Simulation summary

Within PBEsol, the band of the Ge-H stretch of GeH bonded to Ge and two Si (2 modes per cell) at the reacting site before the step H* + H* → H2(g) (at two bonded surface atoms (Ge-H and Ge-H)) on (110) surface of silicon covered by hydrogen atoms (simulation cell of 1.3 nm²) is found to have an intensity-weighted mean harmonic frequency of 2004 cm⁻¹.
The band of the rock of CH3 bonded to N (the 2nd highest in wavenumber of 3 such; 2 modes per cell) at the reacting site before the step O-Hf(C5H5)(NMe2)2* → O-HfH(C5H5)(NMe2)* + MeN=CH2 (earlier: HfCp(NMe2)3 binds at O-H and loses NMe2 as HNMe2) on low-cristobalite SiO2(101) (single-silanol coverage: 4.9 nm⁻²) (simulation cell of 1.6 nm²) was studied in rev-vdW-DF2 (remark: such values missed their lab check in r2SCAN+rVV10), where its intensity-weighted mean harmonic frequency equals 1128 cm⁻¹.